Simulation summary

GGA-PBEsol run on LiCNS (P63mc) finished: bulk modulus = 16 GPa
GGA-PBE run on B2AlSb3 (P3m1) (remark: doubtful: it includes the strain energy of another functional's geometry) finished: formation energy = 0.35 eV/atom
GGA-PBE run on Ag5CuSn2 (P21/m), -1.2% [001] uniaxial strain finished: density of states within about 0.4 eV of the Fermi level = 0.252 states/eV per atom
GGA-PBE run on rhombohedral CsGeCl3 (R3m), ε_biax = -1.5% in the (0001) plane finished: strain normal to the (0001) plane = 1.759 %
PET-MAD-S 1.6 (machine-learned potential) run on rocksalt GaAs (Fm-3m) finished: formation energy = -0.03 eV/atom; vs observed: GaAs (F-43m): formation enthalpy -71 kJ/mol, or -0.368 eV/atom (298 K)
GGA-PBE run on MoS2, sheet finished: ionization energy = 5.94 eV
GGA-PBEsol run on In2TeSe, two-dimensional crystal, in-plane εxx = εyy = +2.25% finished: energy relative to the unstrained cell = 6.542 meV/atom, mean in-plane stress, positive in tension = 1.256 N/m
GGA-PBEsol run on BaGaGeH (P3m1) (remark: doubtful: it includes the strain energy of another functional's geometry) finished: formation energy = -0.55 eV/atom